DFT results

| crystal | space group | case | method | remark | result | expt. |
|---|---|---|---|---|---|---|
| Pd3Si | I-4 | - | PBEsol | - | formation energy -0.63 eV per atom | Pd3Si (Pnma): formation enthalpy = -252.3 kJ/mol |
| Ni₂Pt | - | (001) slab, about 11 Å thick, with Co for the outermost Ni | PBEsol | - | density of states within about 0.2 eV of the Fermi level 1.424 states/eV per atom; spin polarisation near the Fermi level -64.32 %; largest spin moment on one atom 2.044 μB | - |
| monoclinic Sn₂Au₃Ca₂ | C2/m, No. 12 | neutral Sn vacancy (V_Sn) (11-fold site), 42-atom cell, from the pure elements | WC | doubtful: it includes the strain energy of another functional's geometry | formation energy 2.69 eV | - |
| Ca4IrO6 | R-3c | Si substituting for O, 1 in 24 | PBEsol | - | computed widest gap near the Fermi level 1.158 eV; computed gap between filled and empty levels 0.000 eV | - |
| rhombohedral ZnYPS | R-3m, No. 166 | ultrathin sheet, 2 layers | r2SCAN+D3(BJ) | - | cleavage energy 0.31 J/m² | - |
| orthorhombic ZnLa₂Ca | Immm, No. 71 | - | PBEsol | - | volume 29.8 Å³ per atom | - |
| orthorhombic Si₃Ge₂Sn | Pmm2, No. 25 | In at the Sn position (In_Sn) (site 1 of 2), 1 in 4 | PBEsol | - | computed gap between filled and empty levels 0.000 eV | - |
| monoclinic Ti₆NbZrSi₈ | P2/m, No. 10 | neutral Ti vacancy (V_Ti) (site 4 of 4), 32-atom cell | r2SCAN | - | mean outward shift of the defect site's first shell of neighbours -0.081 Å; largest shift of a host atom 0.250 Å | - |
| monoclinic Al₅NAs₄ | Cm, No. 8 | (010) surface, 7.7 Å film | HISS | - | electron affinity 3.81 eV | - |
| Y2PdAuAl4 | Amm2 | neutral Y vacancy (next to 10 Al, 2 Au, 3 Pd and 2 Y), 32-atom cell, from the pure elements | AM05 | doubtful: it includes the strain energy of another functional's geometry | formation energy 3.42 eV | - |
| trigonal GaBP₂ | P3m1, No. 156 | (11-20) surface, 5.2 Å film | HSE06 | - | mean distance to the nearest neighbour 2.065 Å; distance between the film's outermost nuclei 4.377 Å; shortest distance between two atoms 1.881 Å | - |
| monoclinic Cu₂Sb₂S₅ | C2/m, No. 12 | ultrathin sheet, 1 layer | HSE06+D3(BJ) | - | work function 6.27 eV | - |
| cubic Al₃Co₂Si | Fd-3m, No. 227 | neutral Al-on-Si antisite (Al_Si), 24-atom cell, from the pure elements | PET-MAD-S 1.6 (machine-learned potential) | - | formation energy 0.13 eV | - |
| monoclinic FeBaN₃ | C2/m, No. 12 | - | PBEsol | - | bulk modulus 50 GPa | - |
| orthorhombic HfMgSb | Fmmm, No. 69 | - | PET-OMat-S (machine-learned potential) | - | shear modulus (Hill average) 33.25 GPa; Young's modulus (Hill average) 86.43 GPa; Poisson's ratio (Hill average) 0.300; longitudinal speed of sound in a polycrystal 3.875 km/s; transverse speed of sound in a polycrystal 2.073 km/s; elastic Debye temperature 241.6 K | - |
| A15 BiNb₃ | - | - | LDA | - | density of states within about 0.4 eV of the Fermi level 0.700 states/eV per atom | - |
| monoclinic InPt₂Sr₂ | C2/c, No. 15 | (010) surface, 8.9 Å film | vdW-DF2 | - | computed band gap 0.00 eV | - |
| 3R graphite (C) | - | substitutional Li impurity (Li_C), 1 in 64 | r2SCAN+rVV10 | - | lattice constant a 2.460 Å | - |
| Pd2AuAg2In2 | C2/m | (110) surface, 11.3 Å film | r2SCAN+D3(BJ)-ATM | - | density of states within about 0.2 eV of the Fermi level 0.339 states/eV per atom | - |
| trigonal Ta₂SrO₆ | P-31m, No. 162 | (11-20) surface, 7.9 Å film | HSE06 | - | ionization potential 8.54 eV | - |
| triclinic Ga₅BAs₆ | P1, No. 1 | Si at the As position (Si_As) (site 5 of 6), 1 in 24 | LDA | doubtful: it includes the strain energy of another functional's geometry | substitution energy 0.66 eV | - |
| trigonal MnCr₂ | P-3m1, No. 164 | (11-20) surface, 9.8 Å film | MACE-MPA-0 (machine-learned potential) | - | surface energy 2.74 J/m² | - |
| Ba2PtSi | Amm2 | - | OFR2 | - | density of states within about 0.4 eV of the Fermi level 0.628 states/eV per atom | - |
| tetragonal PtRh₂Ru | I4/mmm, No. 139 | (100) surface, 3.8 Å film | r2SCAN+SOC | - | work function 5.30 eV | - |